Calculated properties

[M06-SX] monoclinic Al5As6In (No. 5): calculated largest Eg near the Fermi energy = 2.180 eV, calculated ε(lowest unoccupied) − ε(highest occupied) = 2.180 eV
[DD-RSH-CAM] triclinic Na4O4Ti (No. 2): calculated largest Eg near the Fermi energy = 7.276 eV, calculated ε(lowest unoccupied) − ε(highest occupied) = 7.276 eV
[DFT-HSE06] monoclinic O3PbTi (No. 11), neutral vacant oxygen site (1-fold site), 30 atoms/cell: calculated largest Eg near the Fermi energy = 2.170 eV, calculated ε(lowest unoccupied) − ε(highest occupied) = 1.517 eV
[DFT-HSE06] Na6Ag6Mn6Te11S (P31m) (remark: not the ground state): calculated largest Eg near the Fermi energy = 1.202 eV, calculated ε(lowest unoccupied) − ε(highest occupied) = 1.202 eV, max. atomic spin moment ms = 4.644 μB
[DD-r2SCANH] monoclinic CdMgTe4Zn2 (No. 6), neutral zinc on the cadmium site, 32 atoms/cell: calculated largest Eg near the Fermi energy = 2.432 eV, calculated ε(lowest unoccupied) − ε(highest occupied) = 2.432 eV
[DD-r2SCANH] Gd3InO6 (R-3), Pb substituting for In (site 2 of 2), 1 in 4: calculated largest Eg near the Fermi energy = 2.442 eV, calculated ε(lowest unoccupied) − ε(highest occupied) = 1.833 eV, total magnetization of the cell = 85 μB, max. atomic spin moment ms = 6.943 μB
[WC] trigonal Pb3S4Se2Sn3 (No. 156), neutral vacant selenium site (next to 3 Pb and 3 Sn), 36 atoms/cell (remark: doubtful: the cells may differ in a second way, such as a distortion that only some of them made, so their differences needn't come from the stated change): calculated largest Eg near the Fermi energy = 0.273 eV, calculated ε(lowest unoccupied) − ε(highest occupied) = 0.273 eV
[M06-2X] monoclinic Cd4MgS2Se3 (No. 8): calculated largest Eg near the Fermi energy = 4.206 eV, calculated ε(lowest unoccupied) − ε(highest occupied) = 4.206 eV